Simulation summary

- TiSi (titanium monosilicide) (space group Pnma), Pt solute, chemical-potential range limited by precipitation of the pure elements or by vacancies forming spontaneously, without other compounds as competing phases: optB86b-vdW on r2SCAN geometries (remark: the same calculation in r2SCAN missed its lab check; this route is in doubt) equilibrium activation energy for diffusion by the Si vacancy mechanism, relative to its most stable site (Ti-rich limit) 3.96 eV, equilibrium activation energy Q for diffusion via Si vacancies in the Si-rich limit, measured from its lowest-energy site 5.64 eV